Calculated properties

Calculations on a Ga atom (bonded to 5 O; to 4 O without the defect; 3.73 Å from the defect) at interstitial H (charge +1; as a hydroxyl; nearest metals Ga at 2.3 Å, Ga at 2.6 Å, Ga at 2.8 Å, Ga at 2.8 Å and Ga at 2.8 Å) in amorphous In-Ga-O with In:Ga = 1:5 with LAK on r²SCAN geometries (remark: such values missed their lab check; a learned potential made the glass; the sign means little, as η is near 1) yield a gallium-71 quadrupolar coupling C_Q of -15.7 MHz.
With LAK on r²SCAN geometries, we obtain for a Ga atom (neighbours O at 1.84, 1.84 and 1.94 Å; H at 1.54 Å; nearest metal Ga at 2.92 Å; 1.54 Å from the defect) at an O vacancy with one H 3.0 Å away (charge -1; as H on metal; the missing O was bonded to 3 Ga; the metals nearest to the vacant site are Ga at 1.5 Å, Ga at 1.8 Å, Ga at 2.3 Å, Ga at 3.2 Å and Ga at 3.5 Å) in Ga2O3 with an amorphous structure (remark: such values missed their lab check; a learned potential made the glass; metals trap two of the electrons) a gallium-71 quadrupolar coupling C_Q of -24.6 MHz and a quadrupole asymmetry parameter η of 0.72.
Calculations on a Ga atom (bonded to 5 O; 4.00 Å from the defect) at an O vacancy (charge 0; the missing O was bonded to 3 Ga; nearest metals Ga at 1.5 Å, Ga at 1.6 Å, Ga at 2.1 Å, Ga at 3.6 Å and Ga at 3.7 Å) in amorphous Ga-Zn-O with Ga:Zn = 5:1 with r²SCAN (remark: such values missed their lab check; a learned potential made the glass) yield a gallium-71 quadrupolar coupling C_Q of 12.7 MHz and a quadrupole asymmetry parameter η of 0.60.
With r²SCAN, we obtain for a Ga atom (bonded to 4 O; 3.60 Å from the defect) at interstitial H (charge -1; as a hydroxyl; nearest metals In at 2.4 Å, Ga at 2.5 Å, Ga at 2.7 Å, In at 2.8 Å and In at 2.8 Å) in amorphous In-Ga-Zn-O (In:Ga:Zn = 1:4:1) (remark: such values missed their lab check; a learned potential made the glass; metals trap two of the electrons, and in HSE06 such forms are almost never as stable as charge +1; includes a lasting rearrangement of the glass) a gallium-71 quadrupolar coupling C_Q of 16.4 MHz and a quadrupole asymmetry parameter η of 0.05.